Computed values

Au$_{2}$ZnGa$_{2}$ (space group P-3m1) was studied in r²SCAN, where its formation enthalpy equals -0.17 eV atom⁻¹.
Zr$_{3}$S (space group Cmcm) was studied in r²SCAN, where its formation enthalpy equals -0.91 eV atom⁻¹.
Within r2SCANh, CuHg$_{12}$Cd$_{11}$O$_{24}$ (space group C2/m) is found to have a formation enthalpy of -0.80 eV atom⁻¹.
cubic CaTa$_{2}$O$_{6}$ was studied in r2SCAN+rVV10, where its total magnetic moment per atom equals 0.00 μB/atom.
Within r²SCAN, the (0001) π-Mg$_{3}$FeAl$_{9}$Si$_{5}$ surface (remark: on the Mg3Si side of (0001), next to Mg and Si) is found to have a DFT-r2SCAN reaction barrier for H$_{2}$ dissociation starting from the free molecule and clean surface of 0.599 eV and a DFT-r2SCAN transition-state energy for bond cleavage in H$_{2}$ of 0.60 eV.
BaBiS$_{2}$F (space group P4/nmm) was studied in HSE06+D3, where its formation enthalpy equals -1.95 eV atom⁻¹.
Sc$_{4}$Bi$_{3}$ (space group I-43d) was studied in r²SCAN, where its formation enthalpy equals -0.75 eV atom⁻¹.
LaAuO$_{2}$ (space group R-3m) was studied in HSE, where its calculated min. direct gap equals 3.82 eV.
Y4Al2O9 (space group P21/c) was studied in PBE0, where its calculated min. direct gap equals 6.82 eV, its density equals 4.53 g cm⁻³ and its energy above the convex hull of competing phases equals 13 meV/atom. Experiment gives it a density of 4.497 g/cm³ (ceramic, 99.5% dense, spark plasma sintered at 1800 C, Archimedes).
Within r²SCAN, a He interstitial in ScZr$_{3}$O (space group Pm-3m) is found to have a binding energy of a single interstitial He atom of -2.31 eV, a volume change on inserting one He atom of 5.7 Å^3 and a net cell magnetic moment change ΔM for one added He atom of 0.00 Bohr magnetons.
the (01-11) Nb$_{2}$C surface (space group P-3m1) was studied in r²SCAN, where its surface energy σ equals 2.46 J m⁻².
Within r2SCAN+rVV10, ZrB$_{12}$ (space group Fm-3m) is found to have a total magnetic moment per atom of 0.00 μB/atom.
the (100) spinel CdCr$_{2}$O$_{4}$ surface was studied in r2SCAN+U, where its adsorption energy for NH$_{3}$ bound to a cationic metal or metalloid centre equals -1.28 eV.
ordered Mg$_{0.75}$Zn$_{0.25}$Se (space group Pmn2$_{1}$) was studied in r2SCAN+rVV10, where its atomic volume equals 25.1 Å3/atom.
Within r2SCAN+U+rVV10, NiV$_{2}$O$_{6}$ (space group C2/c) is found to have a formation enthalpy of -2.07 eV atom⁻¹.
the (010) CdAsP surface (space group I2$_{1}$2$_{1}$2$_{1}$) was studied in HSE06, as a correction to r2SCAN+rVV10 (remark: from the mean of two faces 0.3 eV apart; about 1.2 eV less on a face of like energy), where its ionisation potential at the HSE06 level equals 5.76 eV and its hybrid-functional (HSE06) electron affinity at the most stable facet equals 4.56 eV.
Within r2SCAN+rVV10, HfNI (space group R-3m) is found to have a formation enthalpy of -1.64 eV atom⁻¹.
Within r²SCAN, Pt$_{7}$Ge (space group Fm-3m) is found to have a B$_{0}$ of 250 GPa.
Within r²SCAN, YHf$_{3}$N$_{4}$ (space group C2/m) is found to have a B$_{0}$ of 249 GPa.
Interstitial H in HfTiPd6 (space group P63/mmc) was studied in r²SCAN, where its binding energy of a single interstitial H atom equals -0.41 eV, its volume change on inserting one H atom equals 3.2 Å^3 and its net cell magnetic moment change ΔM for one added H atom equals 0.00 Bohr magnetons.
AgCdAlTe$_{3}$ (space group I-42d) was studied in r2SCAN with spin-orbit coupling, where its bandgap computed using r2SCAN with SOC equals 1.23 eV.
Within r²SCAN, Ba$_{5}$LaIr$_{4}$O$_{18}$ (space group P1) is found to have a density of 7.78 g cm⁻³ and an E$_{coh}$ per atom of 5.31 eV atom⁻¹.
Pd$_{8}$Ge$_{2}$As (space group R-3c) (slab: large) was studied in RPBE (remark: +1.35 eV on another face), where its O adsorption energy (RPBE) equals 1.13 eV.
Within HSE, Ca$_{3}$SnF$_{2}$ (space group Cmcm) is found to have a formation enthalpy of -2.37 eV atom⁻¹.
GeSi$_{2}$O$_{6}$ (space group C2) was studied in a fit to the RPA's screening (on r2SCAN's bands), where its reciprocal screening length equals 1.39 Å⁻¹.
Within r²SCAN, dhcp La (spin polarization neglected) is found to have a density of 6.19 g cm⁻³, an E$_{coh}$ per atom of 3.93 eV atom⁻¹ and a DOS(E$_{F}$) of 1.625 per eV per atom. In experiments on La (P63/mmc), the density is 6146 kg/m³ (293 K) and the cohesive energy is 427 kJ/mol (enthalpy of atomization).
Within r²SCAN, AgZn2AlSe4 (space group I-4) is found to have a density of 5.10 g cm⁻³, an energy above the convex hull of competing phases of 21 meV/atom and an E$_{coh}$ per atom of 3.21 eV atom⁻¹.
The (111) surface of Sc6Ni2Ge (space group Immm) (no spin) was studied in r²SCAN, where its vacuum work function equals 3.52 eV.
Within r2SCAN+rVV10, Nb$_{10}$C$_{7}$ (space group C2/m) is found to have a rigidity modulus of 140 GPa and a Young's modulus E of 352 GPa.
Within DFT-LDA, the (211) B27 HfB surface is found to have a surface energy σ of 2.94 J m⁻².
Pd$_{6}$Au$_{3}$Pb (space group P2$_{1}$/m) was studied in r²SCAN, where its B$_{0}$ equals 154 GPa.
the (10-12) BaAuAs surface (space group P6$_{3}$/mmc) was studied in r²SCAN, where its vacuum work function equals 3.09 eV.